Relaxed structures from a DFT study of the Zn vacancy at the threading edge (a-type) dislocation in ZnO (P63mc)

They can include metastable forms and reference structures, such as a clean host or a free molecule. Learned potentials proposed many of the starting structures, and made any amorphous part.

The defect in the perfect supercell (O336Zn335, charge +1, net moment 2.1 μB), relaxed in r2SCAN:
671
Lattice="17.7938 -19.6126 0 21.0291 19.6126 0 0 0 10.4225" pbc="T T T"
O 16.167 -14.933 1.952
O 19.42 -14.933 1.952
O 22.651 -14.94 1.964
O 11.321 -12.139 1.966
O 14.554 -12.137 1.965
O 17.794 -12.141 1.957
O 21.033 -12.138 1.966
O 24.266 -12.14 1.966
O 9.704 -9.338 1.966
O 12.94 -9.338 1.966
O 16.176 -9.341 1.965
O 19.411 -9.341 1.965
O 22.647 -9.339 1.966
O 25.883 -9.338 1.966
O 8.087 -6.535 1.966
O 11.322 -6.537 1.966
O 14.559 -6.539 1.966
O 17.793 -6.54 1.965
O 21.028 -6.54 1.965
O 24.265 -6.538 1.965
O 27.501 -6.536 1.966
O 30.736 -6.535 1.966
O 6.468 -3.734 1.966
O 9.704 -3.735 1.966
O 12.94 -3.737 1.965
O 16.176 -3.738 1.965
O 19.411 -3.738 1.965
O 22.646 -3.737 1.965
O 25.883 -3.736 1.965
O 29.119 -3.735 1.966
O 32.354 -3.734 1.965
O 1.622 -0.945 1.952
O 4.852 -0.933 1.957
O 8.086 -0.933 1.965
O 11.322 -0.935 1.966
O 14.557 -0.935 1.965
O 17.793 -0.936 1.965
O 21.029 -0.936 1.965
O 24.265 -0.935 1.965
O 27.501 -0.934 1.966
O 30.737 -0.933 1.965
O 33.97 -0.933 1.957
O 37.201 -0.945 1.952
O 3.248 1.871 1.952
O 6.475 1.871 1.966
O 9.706 1.868 1.966
O 12.94 1.867 1.965
O 16.176 1.866 1.965
O 19.411 1.866 1.965
O 22.646 1.866 1.965
O 25.882 1.867 1.965
O 29.116 1.868 1.966
O 32.347 1.871 1.966
O 35.574 1.871 1.952
O 8.09 4.671 1.966
O 11.324 4.67 1.966
O 14.559 4.669 1.965
O 17.794 4.668 1.965
O 21.029 4.668 1.965
O 24.264 4.669 1.965
O 27.498 4.67 1.966
O 30.733 4.671 1.966
O 33.966 4.673 1.964
O 9.707 7.473 1.966
O 12.942 7.472 1.965
O 16.176 7.471 1.965
O 19.411 7.47 1.965
O 22.646 7.47 1.965
O 25.881 7.472 1.966
O 29.115 7.473 1.966
O 11.325 10.275 1.966
O 14.559 10.274 1.965
O 17.794 10.273 1.966
O 21.029 10.272 1.966
O 24.264 10.273 1.966
O 27.498 10.274 1.966
O 16.177 13.075 1.966
O 19.412 13.074 1.966
O 22.646 13.074 1.966
O 25.881 13.075 1.966
O 17.793 15.872 1.965
O 21.029 15.873 1.964
O 24.264 15.873 1.966
O 17.793 -17.744 2.144
Zn 17.794 -15.887 2.534
Zn 1.607 0.941 2.535
Zn 37.214 0.94 2.535
Zn 14.561 -15.878 2.579
Zn 21.027 -15.877 2.579
Zn 12.939 -13.074 2.593
Zn 16.175 -13.074 2.585
Zn 19.412 -13.074 2.585
Zn 22.648 -13.074 2.594
Zn 11.322 -10.272 2.593
Zn 14.557 -10.272 2.595
Zn 17.794 -10.278 2.591
Zn 21.03 -10.272 2.595
Zn 24.266 -10.272 2.593
Zn 27.501 -10.272 2.593
Zn 9.704 -7.47 2.593
Zn 12.94 -7.471 2.593
Zn 16.176 -7.473 2.593
Zn 19.411 -7.474 2.593
Zn 22.647 -7.471 2.593
Zn 25.883 -7.47 2.593
Zn 29.119 -7.47 2.593
Zn 4.853 -4.67 2.595
Zn 8.086 -4.668 2.593
Zn 11.322 -4.669 2.593
Zn 14.558 -4.671 2.593
Zn 17.793 -4.671 2.592
Zn 21.029 -4.671 2.592
Zn 24.265 -4.67 2.592
Zn 27.501 -4.669 2.593
Zn 30.737 -4.668 2.593
Zn 3.235 -1.868 2.585
Zn 6.466 -1.865 2.592
Zn 9.703 -1.867 2.593
Zn 12.94 -1.869 2.593
Zn 16.175 -1.869 2.592
Zn 19.411 -1.87 2.592
Zn 22.647 -1.869 2.592
Zn 25.883 -1.868 2.592
Zn 29.119 -1.867 2.593
Zn 32.356 -1.865 2.592
Zn 35.587 -1.868 2.585
Zn 4.854 0.935 2.586
Zn 8.089 0.934 2.595
Zn 11.323 0.933 2.593
Zn 14.558 0.933 2.592
Zn 17.793 0.932 2.592
Zn 21.029 0.932 2.592
Zn 24.264 0.932 2.592
Zn 27.499 0.933 2.593
Zn 30.733 0.934 2.595
Zn 33.969 0.935 2.586
Zn 6.472 3.738 2.594
Zn 9.707 3.736 2.593
Zn 12.941 3.735 2.593
Zn 16.176 3.734 2.592
Zn 19.411 3.734 2.592
Zn 22.646 3.734 2.592
Zn 25.881 3.735 2.593
Zn 29.116 3.736 2.593
Zn 32.351 3.738 2.594
Zn 8.09 6.539 2.593
Zn 11.325 6.538 2.593
Zn 14.559 6.537 2.592
Zn 17.794 6.536 2.592
Zn 21.029 6.536 2.592
Zn 24.264 6.536 2.593
Zn 27.498 6.537 2.593
Zn 30.733 6.539 2.594
Zn 12.942 9.34 2.593
Zn 16.176 9.339 2.593
Zn 19.411 9.338 2.593
Zn 22.646 9.338 2.593
Zn 25.881 9.339 2.593
Zn 29.116 9.34 2.593
Zn 14.559 12.141 2.593
Zn 17.794 12.14 2.593
Zn 21.029 12.139 2.593
Zn 24.264 12.14 2.594
Zn 27.499 12.142 2.594
Zn 16.176 14.942 2.595
Zn 19.412 14.942 2.594
Zn 22.646 14.942 2.594
Zn 21.029 17.748 2.579
O 17.794 -15.852 4.544
O 1.638 0.923 4.545
O 37.185 0.923 4.545
O 14.555 -15.874 4.558
O 21.033 -15.874 4.558
O 12.939 -13.073 4.572
O 16.174 -13.07 4.564
O 19.413 -13.07 4.564
O 22.648 -13.074 4.572
O 11.322 -10.272 4.572
O 14.557 -10.273 4.573
O 17.793 -10.277 4.571
O 21.03 -10.273 4.573
O 24.265 -10.272 4.572
O 27.501 -10.272 4.571
O 9.704 -7.47 4.572
O 12.94 -7.471 4.572
O 16.176 -7.474 4.572
O 19.411 -7.474 4.572
O 22.647 -7.472 4.572
O 25.883 -7.47 4.571
O 29.119 -7.469 4.571
O 4.852 -4.669 4.573
O 8.085 -4.667 4.572
O 11.321 -4.669 4.572
O 14.557 -4.671 4.571
O 17.793 -4.672 4.571
O 21.029 -4.671 4.571
O 24.265 -4.67 4.571
O 27.501 -4.668 4.571
O 30.737 -4.667 4.572
O 3.238 -1.871 4.564
O 6.467 -1.865 4.571
O 9.703 -1.867 4.572
O 12.939 -1.869 4.571
O 16.175 -1.87 4.571
O 19.411 -1.87 4.571
O 22.647 -1.869 4.571
O 25.883 -1.868 4.571
O 29.12 -1.866 4.572
O 32.356 -1.865 4.571
O 35.585 -1.87 4.564
O 4.857 0.934 4.565
O 8.088 0.935 4.573
O 11.322 0.934 4.572
O 14.558 0.933 4.571
O 17.793 0.932 4.57
O 21.029 0.932 4.57
O 24.265 0.933 4.571
O 27.5 0.934 4.572
O 30.735 0.935 4.573
O 33.965 0.934 4.565
O 6.472 3.737 4.572
O 9.706 3.736 4.572
O 12.941 3.735 4.571
O 16.176 3.734 4.571
O 19.411 3.734 4.57
O 22.646 3.734 4.571
O 25.882 3.735 4.571
O 29.116 3.736 4.572
O 32.351 3.737 4.572
O 8.09 6.539 4.572
O 11.324 6.538 4.571
O 14.559 6.537 4.571
O 17.794 6.536 4.571
O 21.029 6.536 4.571
O 24.264 6.537 4.571
O 27.499 6.538 4.572
O 30.733 6.539 4.572
O 12.942 9.34 4.571
O 16.176 9.339 4.571
O 19.411 9.338 4.571
O 22.646 9.339 4.571
O 25.881 9.339 4.572
O 29.116 9.341 4.572
O 14.559 12.142 4.572
O 17.794 12.141 4.572
O 21.029 12.14 4.572
O 24.264 12.141 4.572
O 27.498 12.142 4.572
O 16.177 14.943 4.573
O 19.411 14.942 4.572
O 22.647 14.942 4.572
O 21.029 17.742 4.558
Zn 17.794 -17.743 5.101
Zn 16.178 -14.944 5.18
Zn 19.409 -14.944 5.18
Zn 22.645 -14.943 5.195
Zn 11.322 -12.14 5.198
Zn 14.559 -12.142 5.198
Zn 17.794 -12.146 5.198
Zn 21.028 -12.142 5.198
Zn 24.266 -12.14 5.198
Zn 9.704 -9.338 5.199
Zn 12.94 -9.339 5.199
Zn 16.177 -9.341 5.199
Zn 19.41 -9.342 5.199
Zn 22.647 -9.339 5.199
Zn 25.883 -9.338 5.198
Zn 8.087 -6.535 5.199
Zn 11.322 -6.537 5.199
Zn 14.559 -6.539 5.199
Zn 17.793 -6.539 5.198
Zn 21.028 -6.539 5.198
Zn 24.265 -6.537 5.198
Zn 27.501 -6.536 5.198
Zn 30.736 -6.535 5.199
Zn 6.468 -3.733 5.199
Zn 9.704 -3.735 5.199
Zn 12.94 -3.736 5.198
Zn 16.176 -3.737 5.198
Zn 19.411 -3.737 5.198
Zn 22.646 -3.737 5.198
Zn 25.882 -3.736 5.198
Zn 29.119 -3.734 5.199
Zn 32.354 -3.733 5.199
Zn 1.617 -0.93 5.18
Zn 4.848 -0.93 5.198
Zn 8.085 -0.933 5.199
Zn 11.322 -0.934 5.199
Zn 14.558 -0.935 5.198
Zn 17.793 -0.935 5.197
Zn 21.029 -0.936 5.197
Zn 24.264 -0.935 5.198
Zn 27.501 -0.934 5.199
Zn 30.737 -0.933 5.199
Zn 33.975 -0.93 5.198
Zn 37.206 -0.93 5.181
Zn 3.232 1.868 5.18
Zn 6.469 1.869 5.198
Zn 9.706 1.869 5.199
Zn 12.941 1.867 5.198
Zn 16.176 1.867 5.197
Zn 19.411 1.866 5.197
Zn 22.646 1.866 5.197
Zn 25.881 1.867 5.198
Zn 29.117 1.869 5.199
Zn 32.354 1.869 5.198
Zn 35.59 1.868 5.181
Zn 8.089 4.671 5.198
Zn 11.324 4.67 5.198
Zn 14.559 4.669 5.198
Zn 17.794 4.668 5.197
Zn 21.029 4.668 5.197
Zn 24.263 4.669 5.198
Zn 27.498 4.67 5.198
Zn 30.734 4.671 5.198
Zn 33.971 4.67 5.195
Zn 9.707 7.473 5.198
Zn 12.942 7.472 5.198
Zn 16.176 7.471 5.198
Zn 19.411 7.47 5.198
Zn 22.646 7.47 5.198
Zn 25.881 7.471 5.198
Zn 29.115 7.473 5.199
Zn 11.325 10.275 5.198
Zn 14.559 10.274 5.198
Zn 17.794 10.273 5.198
Zn 21.029 10.272 5.198
Zn 24.263 10.273 5.199
Zn 27.498 10.274 5.199
Zn 16.177 13.076 5.199
Zn 19.412 13.075 5.198
Zn 22.646 13.075 5.198
Zn 25.881 13.076 5.199
Zn 17.795 15.879 5.198
Zn 21.029 15.88 5.195
Zn 24.263 15.879 5.198
O 17.794 -17.744 7.099
O 16.176 -14.952 7.154
O 19.412 -14.952 7.154
O 22.646 -14.943 7.174
O 17.794 -12.152 7.178
O 11.323 -12.14 7.177
O 14.562 -12.147 7.177
O 21.025 -12.147 7.177
O 24.265 -12.141 7.177
O 9.705 -9.338 7.178
O 12.942 -9.342 7.178
O 16.177 -9.345 7.178
O 19.41 -9.345 7.178
O 22.645 -9.342 7.178
O 25.883 -9.339 7.177
O 8.086 -6.535 7.178
O 11.323 -6.538 7.178
O 14.559 -6.54 7.177
O 17.793 -6.541 7.177
O 21.028 -6.541 7.177
O 24.264 -6.539 7.177
O 27.501 -6.536 7.177
O 30.737 -6.534 7.177
O 6.466 -3.731 7.178
O 9.703 -3.735 7.178
O 12.94 -3.737 7.177
O 16.175 -3.738 7.177
O 19.411 -3.738 7.177
O 22.646 -3.738 7.177
O 25.883 -3.736 7.177
O 29.12 -3.734 7.177
O 32.356 -3.731 7.178
O 1.609 -0.928 7.155
O 4.843 -0.928 7.179
O 8.083 -0.933 7.178
O 11.32 -0.935 7.177
O 14.557 -0.936 7.177
O 17.793 -0.936 7.176
O 21.029 -0.936 7.176
O 24.265 -0.936 7.177
O 27.502 -0.934 7.177
O 30.74 -0.932 7.178
O 33.98 -0.928 7.178
O 37.213 -0.928 7.155
O 3.227 1.873 7.155
O 6.463 1.868 7.178
O 9.702 1.868 7.178
O 12.939 1.867 7.177
O 16.175 1.866 7.176
O 19.411 1.866 7.176
O 22.647 1.866 7.176
O 25.883 1.867 7.177
O 29.121 1.868 7.178
O 32.36 1.868 7.178
O 35.596 1.873 7.155
O 8.088 4.67 7.177
O 11.323 4.67 7.177
O 14.558 4.669 7.176
O 17.794 4.668 7.176
O 21.029 4.668 7.176
O 24.264 4.669 7.177
O 27.5 4.67 7.177
O 30.735 4.67 7.177
O 33.97 4.67 7.174
O 9.707 7.473 7.177
O 12.942 7.473 7.177
O 16.176 7.471 7.176
O 19.411 7.471 7.176
O 22.646 7.471 7.177
O 25.881 7.472 7.177
O 29.116 7.473 7.177
O 11.325 10.275 7.177
O 14.56 10.275 7.177
O 17.794 10.274 7.177
O 21.029 10.273 7.177
O 24.264 10.274 7.177
O 27.498 10.276 7.178
O 16.178 13.079 7.178
O 19.412 13.076 7.177
O 22.646 13.076 7.177
O 25.88 13.079 7.178
O 17.797 15.885 7.177
O 21.029 15.879 7.174
O 24.26 15.885 7.178
Zn 14.562 -15.878 7.796
Zn 17.794 -15.913 7.805
Zn 21.025 -15.878 7.796
Zn 12.94 -13.075 7.802
Zn 16.177 -13.095 7.804
Zn 19.41 -13.095 7.804
Zn 22.647 -13.076 7.802
Zn 11.322 -10.273 7.804
Zn 14.559 -10.279 7.803
Zn 17.794 -10.284 7.802
Zn 21.028 -10.279 7.803
Zn 24.265 -10.273 7.804
Zn 27.501 -10.272 7.804
Zn 9.704 -7.47 7.804
Zn 12.94 -7.473 7.804
Zn 16.176 -7.476 7.804
Zn 19.411 -7.476 7.803
Zn 22.646 -7.473 7.803
Zn 25.883 -7.47 7.804
Zn 29.119 -7.469 7.804
Zn 4.848 -4.665 7.803
Zn 8.084 -4.666 7.804
Zn 11.321 -4.669 7.804
Zn 14.558 -4.672 7.803
Zn 17.793 -4.672 7.803
Zn 21.029 -4.672 7.803
Zn 24.265 -4.67 7.803
Zn 27.502 -4.668 7.804
Zn 30.739 -4.666 7.804
Zn 3.218 -1.856 7.804
Zn 6.461 -1.862 7.803
Zn 9.701 -1.866 7.804
Zn 12.939 -1.869 7.803
Zn 16.175 -1.87 7.803
Zn 19.411 -1.87 7.803
Zn 22.647 -1.869 7.803
Zn 25.884 -1.868 7.803
Zn 29.122 -1.866 7.804
Zn 32.361 -1.862 7.803
Zn 35.605 -1.856 7.804
Zn 4.835 0.944 7.804
Zn 8.082 0.936 7.803
Zn 11.321 0.934 7.804
Zn 14.557 0.933 7.803
Zn 17.793 0.932 7.803
Zn 21.029 0.932 7.803
Zn 24.265 0.933 7.803
Zn 27.502 0.934 7.804
Zn 30.741 0.936 7.803
Zn 33.988 0.943 7.804
Zn 1.585 0.954 7.804
Zn 37.238 0.954 7.805
Zn 6.47 3.737 7.802
Zn 9.706 3.736 7.804
Zn 12.941 3.735 7.804
Zn 16.176 3.734 7.803
Zn 19.411 3.734 7.803
Zn 22.646 3.734 7.803
Zn 25.881 3.735 7.804
Zn 29.117 3.736 7.804
Zn 32.353 3.737 7.802
Zn 8.089 6.539 7.804
Zn 11.325 6.538 7.804
Zn 14.559 6.537 7.803
Zn 17.794 6.536 7.803
Zn 21.029 6.536 7.803
Zn 24.264 6.536 7.804
Zn 27.498 6.538 7.804
Zn 30.733 6.539 7.804
Zn 12.942 9.34 7.804
Zn 16.177 9.339 7.804
Zn 19.411 9.338 7.804
Zn 22.646 9.338 7.804
Zn 25.881 9.339 7.804
Zn 29.115 9.341 7.804
Zn 14.56 12.143 7.804
Zn 17.794 12.141 7.804
Zn 21.029 12.14 7.804
Zn 24.263 12.141 7.804
Zn 27.497 12.143 7.804
Zn 16.181 14.948 7.803
Zn 19.413 14.944 7.802
Zn 22.645 14.944 7.802
Zn 21.029 17.75 7.796
O 17.794 -15.701 9.7
O 1.769 0.847 9.699
O 37.054 0.847 9.7
O 14.546 -15.869 9.776
O 21.041 -15.869 9.776
O 12.934 -13.071 9.781
O 16.162 -13.069 9.782
O 19.426 -13.069 9.782
O 22.653 -13.071 9.781
O 11.321 -10.27 9.783
O 14.557 -10.273 9.782
O 17.793 -10.282 9.782
O 21.03 -10.273 9.782
O 24.266 -10.271 9.783
O 27.501 -10.271 9.782
O 9.703 -7.468 9.783
O 12.94 -7.471 9.783
O 16.176 -7.476 9.783
O 19.41 -7.477 9.783
O 22.647 -7.472 9.782
O 25.883 -7.47 9.782
O 29.119 -7.468 9.783
O 4.851 -4.669 9.782
O 8.084 -4.665 9.783
O 11.321 -4.669 9.783
O 14.558 -4.672 9.782
O 17.793 -4.673 9.782
O 21.028 -4.672 9.782
O 24.265 -4.67 9.782
O 27.502 -4.668 9.782
O 30.739 -4.665 9.783
O 3.232 -1.882 9.782
O 6.462 -1.862 9.782
O 9.7 -1.866 9.783
O 12.938 -1.869 9.782
O 16.175 -1.87 9.782
O 19.411 -1.87 9.782
O 22.647 -1.869 9.782
O 25.884 -1.868 9.782
O 29.122 -1.866 9.783
O 32.361 -1.862 9.782
O 35.59 -1.882 9.782
O 4.864 0.945 9.782
O 8.088 0.935 9.782
O 11.322 0.933 9.782
O 14.557 0.932 9.782
O 17.793 0.932 9.782
O 21.029 0.932 9.782
O 24.265 0.932 9.782
O 27.501 0.934 9.782
O 30.735 0.936 9.782
O 33.959 0.945 9.782
O 6.476 3.74 9.781
O 9.707 3.736 9.783
O 12.941 3.735 9.782
O 16.176 3.734 9.782
O 19.411 3.734 9.782
O 22.646 3.734 9.782
O 25.881 3.735 9.782
O 29.115 3.736 9.783
O 32.346 3.741 9.781
O 8.092 6.54 9.782
O 11.325 6.538 9.782
O 14.559 6.537 9.782
O 17.793 6.536 9.782
O 21.029 6.536 9.782
O 24.264 6.536 9.782
O 27.498 6.538 9.783
O 30.731 6.54 9.782
O 12.942 9.341 9.782
O 16.176 9.339 9.782
O 19.411 9.338 9.782
O 22.647 9.338 9.782
O 25.882 9.339 9.783
O 29.116 9.342 9.783
O 14.559 12.143 9.782
O 17.793 12.14 9.783
O 21.029 12.137 9.782
O 24.265 12.14 9.783
O 27.498 12.143 9.783
O 16.177 14.943 9.782
O 19.412 14.936 9.781
O 22.646 14.937 9.781
O 21.029 17.731 9.776
Zn 16.183 -14.963 10.396
Zn 19.404 -14.963 10.396
Zn 22.652 -14.939 10.409
Zn 17.794 -12.156 10.399
Zn 11.318 -12.138 10.411
Zn 14.55 -12.139 10.411
Zn 21.037 -12.14 10.411
Zn 24.269 -12.138 10.411
Zn 9.703 -9.336 10.41
Zn 12.939 -9.338 10.41
Zn 16.177 -9.344 10.409
Zn 19.41 -9.344 10.409
Zn 22.648 -9.338 10.41
Zn 25.884 -9.337 10.41
Zn 8.086 -6.534 10.41
Zn 11.322 -6.537 10.41
Zn 14.559 -6.539 10.41
Zn 17.793 -6.54 10.409
Zn 21.027 -6.54 10.409
Zn 24.264 -6.537 10.409
Zn 27.501 -6.536 10.41
Zn 30.736 -6.534 10.41
Zn 6.466 -3.731 10.41
Zn 9.704 -3.735 10.41
Zn 12.94 -3.737 10.409
Zn 16.176 -3.737 10.409
Zn 19.411 -3.738 10.409
Zn 22.646 -3.737 10.409
Zn 25.883 -3.736 10.409
Zn 29.119 -3.734 10.41
Zn 32.356 -3.731 10.409
Zn 1.602 -0.916 10.396
Zn 4.84 -0.926 10.399
Zn 8.083 -0.932 10.41
Zn 11.321 -0.935 10.409
Zn 14.557 -0.936 10.409
Zn 17.793 -0.936 10.409
Zn 21.029 -0.936 10.409
Zn 24.265 -0.935 10.409
Zn 27.502 -0.934 10.409
Zn 30.74 -0.932 10.409
Zn 33.983 -0.926 10.399
Zn 37.22 -0.916 10.396
Zn 3.213 1.874 10.396
Zn 6.475 1.875 10.411
Zn 9.707 1.869 10.41
Zn 12.941 1.867 10.409
Zn 16.176 1.866 10.409
Zn 19.411 1.866 10.408
Zn 22.646 1.866 10.409
Zn 25.882 1.867 10.409
Zn 29.116 1.869 10.41
Zn 32.348 1.876 10.411
Zn 35.61 1.874 10.397
Zn 8.093 4.673 10.411
Zn 11.325 4.67 10.41
Zn 14.559 4.669 10.409
Zn 17.794 4.668 10.409
Zn 21.029 4.668 10.409
Zn 24.263 4.669 10.409
Zn 27.497 4.67 10.41
Zn 30.73 4.674 10.411
Zn 33.964 4.674 10.409
Zn 9.709 7.474 10.41
Zn 12.943 7.473 10.409
Zn 16.176 7.471 10.409
Zn 19.411 7.47 10.409
Zn 22.646 7.47 10.409
Zn 25.88 7.472 10.41
Zn 29.114 7.474 10.41
Zn 11.325 10.276 10.409
Zn 14.559 10.274 10.409
Zn 17.794 10.272 10.41
Zn 21.029 10.27 10.41
Zn 24.264 10.272 10.41
Zn 27.498 10.275 10.41
Zn 16.177 13.075 10.41
Zn 19.412 13.07 10.41
Zn 22.645 13.071 10.411
Zn 25.881 13.075 10.41
Zn 17.797 15.87 10.411
Zn 21.029 15.871 10.409
Zn 24.261 15.87 10.411
